First-principles data

compound; symmetry; case; functional; remark; result
V_O near the interface of orthorhombic HfO2 with its (100) face on amorphous SiO2; -; 0.6 Å into the amorphous SiO2 from interface 1, at a site bonded to 1 Hf + 1 Si, Fermi level at the VBM of orthorhombic HfO2, against O2 molecules; r2SCAN; "one site in one model; not checked against measurements"; "defect formation energy E_f for q = +2 -0.01 eV; defect formation energy E_f for q = +1 3.27 eV; defect formation energy E_f for q = 0 5.32 eV; defect formation energy E_f for q = -1 10.11 eV"
hexagonal Ru; P63/mmc, No. 194; cleavage fracture on a (0001) plane decorated with Ga_Ru substitutional defects, Ga areal density 3.95 nm⁻², i.e. 1 per 4 in-plane primitive cells, uncharged cell, interlayer spacing 2.13 Å at the cut; r2SCAN+rVV10 on r2SCAN geometries; "the same calculation in r2SCAN missed its lab check; r2SCAN probably overstates the clean faces' magnetism"; "change in relaxed ideal work of fracture per Ga atom (energy at the new surface minus that in the bulk, negative if embrittling) -1.37 eV; relative change in relaxed W_sep vs. the pure crystal -13.3 %"
I loss from SiI2N(C(CH3)(NCH(CH3)2))(CH(CH3)2)* to give SiIN(C(CH3)(NCH(CH3)2))(CH(CH3)2)* + I* on CoSi2(110) (Co/Si-terminated); -; -; r2SCAN+rVV10//rev-vdW-DF2; not checked against measurements; ΔE_rxn (species adsorbed separately) -0.44 eV
TiN(111) with one monolayer of O continuing the lattice at the next N sites, every third O carrying H; -; "band of the symmetric Ti-O stretch of O bonded to three Ti (mixed with the symmetric Ti-O stretch of OH bonded to three Ti; the higher in wavenumber of 2 such; one mode per cell), in-plane cell area of 0.9 nm²"; PBEsol; "not checked against measurements; an idealized termination"; IIR per cell (E ⊥ surface) 86 km/mol
amorphous Ga-Zn oxide (Ga:Zn = 5:1); -; nearest metal to an H on metal at interstitial H (charge -1); r2SCAN; "such values missed their lab check; a learned potential made the glass; some sites include a lasting rearrangement of the glass; most sites probably have a lower form"; "site-averaged magnitude of the ⁶⁷Zn NMR quadrupolar coupling C_Q (6 such Zn sites) 17.8 MHz; smallest absolute ⁶⁷Zn quadrupole coupling constant C_Q among 6 sites occupied by Zn 9.2 MHz; maximum absolute nuclear quadrupole coupling constant C_Q of zinc-67 among 6 sites where that atom is zinc 25.7 MHz; 1σ dispersion in the magnitude of C_Q (e²qQ/h) for ⁶⁷Zn over 6 zinc sites 5.6 MHz; mean abs(C_Q) of ⁷¹Ga for 26 sites with Ga as that atom 22.3 MHz; ⁷¹Ga QCC magnitude (C_Q), min. of 26 sites where the metal is Ga 5.2 MHz"
amorphous Ga-Zn oxide (Ga:Zn = 1:2); -; O atom (of those within 4 Å) whose 1s level changes most at interstitial H (charge -1); HSE06 ΔSCF on r2SCAN geometries; "not checked against measurements; a learned potential made the glass; without the cell's charged background, about 0.2 eV higher per unit of positive charge; some sites include a lasting rearrangement of the glass; most sites probably have a lower form"; "site-averaged O 1s CLS (29 sites, site BE minus mean O BE in the defect-free film) -0.30 eV; shift in O 1s core-electron binding energy (ΔCEBE) from the O average of the film without defects, minimum of 29 sites -1.29 eV; XPS binding-energy shift of O 1s from the oxygen average in the defect-free film (highest value among 29 sites) 0.62 eV; O 1s core-level binding energy shift relative to the O average in the defect-free film, averaged over the 6 sites bonded to 2 Ga and 1 Zn -0.22 eV; O 1s core-level binding energy shift relative to the O average in the defect-free film, averaged over the 8 sites bonded to 1 Ga and 2 Zn -0.39 eV; O 1s core-level binding energy shift relative to the O average in the defect-free film, averaged over the 6 sites bonded to 1 Ga and 3 Zn -0.09 eV"
reaction Mo((CH3)3CN)2(N(CH3)2)2* → Mo(CH3C(CH2)(CH3)N)((CH3)3CN)(N(CH3)2)2* + H* on Mo(321) precovered with 7.8 H per nm²; -; in-plane cell area 1.67 nm²; harmonic transition-state theory on rev-vdW-DF2; "this method missed its lab check on clean surfaces' barriers; may be too fast, as any rise to the separated fragments isn't counted"; "base-10 logarithm of the forward reaction rate constant in s⁻¹ at 200 °C 7.8; base-10 logarithm of the forward reaction rate constant in s⁻¹ at 300 °C 8.6; base-10 logarithm of the forward reaction rate constant in s⁻¹ at 400 °C 9.2; log10 of the reactive uptake coefficient at 300 °C, excluding site blocking by the layer 0.0"
metal-insulator-metal stack (amorphous ZrO2, TiN(001) electrodes, O excess of 5.2 atoms/nm²); -; "added O atom (bonded to 5 Ti at 2.10 to 2.22 Å; 2.3 Å into the electrode from the electrode's outer plane) at interstitial O (2.3 Å into the electrode from the electrode's outer plane) in a stack"; r2SCAN ΔSCF; "atoms' shifts narrowly missed their lab check; one small model of the interface; includes a wider rearrangement of the stack; atoms move off their sites"; Fermi-level-referenced O 1s binding energy (calibrated with one measured line) 530.94 eV
near-interface interstitial H atom in the SiO2-on-GaN(1-100) stack; -; host a-SiO2, depth from interface 2: 3.5 Å, bonded neighbors: 1 O at q = +1, 1 Si at q = -1; HISS; "one site in one model; shallow levels aren't counted; its depth differs with its charge"; "lowest-energy charge state with the Fermi level at the GaN valence band edge 1 e; thermodynamically stable charge state at EF = E_CBM in GaN -1 e"
hexagonal La2O3; P-3m1; Si on La's site next to a vacancy of O, charge +2, spin 1/2, on the O site with 6 La at a mean 2.73 Å, about Cs symmetry, nucleus: O with 1 Si at 1.65 Å and 3 La at 2.65 to 2.84 Å, 5.35 Å from the atom with the most spin, mean of 2 alike; r2SCAN on HSE06 geometries; -; "oxygen-17 quadrupole coupling constant (QCC) -2.91 MHz; net spin within the atom's Voronoi cell 0.039 electrons"
displacement of 2 H2O from aqueous [Mo(H2O)6]³⁺ by one C3H2O4²⁻ ion to form [Mo(C3H2O4)(H2O)4]⁺; -; ligand, in any protonation state: malonate; LC-ωPBE-D3(BJ)/SMD//B3LYP-D4 with no outer waters; "the same calculation in ωB97M-V/SMD missed its lab check; the method's mean absolute error on like measurements is 10.4 log units"; common logarithm of the equilibrium binding constant at 25 °C 24.3
amorphous In-Ga-Zn-O (In:Ga:Zn = 2:1:3); -; "O atom (bonded to 4 In; 3.98 Å from the defect) at an O vacancy with one H 3.7 Å away (charge +1; as H on metal; the missing O was bonded to 3 In and 2 Zn; the metals nearest to the vacant site are Zn at 2.2 Å, In at 2.2 Å, In at 2.3 Å, In at 2.5 Å and Zn at 2.5 Å)"; r2SCAN; "such values missed their lab check; a learned potential made the glass"; "¹⁷O quadrupole coupling constant (C_Q) -2.25 MHz; EFG tensor asymmetry 0.59"